Crystal  Symmetry  Case  Method  Remark  Result
H–Si(111) (one Si–H bond per top-layer atom)  -  surface Si atom (bonded to H and 3 Si; 1.0 Å below the adsorbate-free surface's top heavy atom) beside reacted H2O2 (split into 2 × OH (on Si)), adsorbed at an areal density of 0.87/nm²  r2SCAN on r2SCAN+rVV10 geometries  other products may be lower  ground-state partial charge on Si from Bader analysis 0.40 e; q_Bader(Si) with the core hole (hole charge included) -0.89 e
α-quartz silica  P3_221  O self-interstitial (O(i)), defect charge of 0  r2SCAN  -  q_Bader(Si) for one atom 3.6 Å from the defect center 3.23 e; average partial charge from Bader analysis of 2 oxygen atoms 3.8 Å away from the defect center -1.60 e; q_Bader(Si) for one atom 4.3 Å from the defect center 3.23 e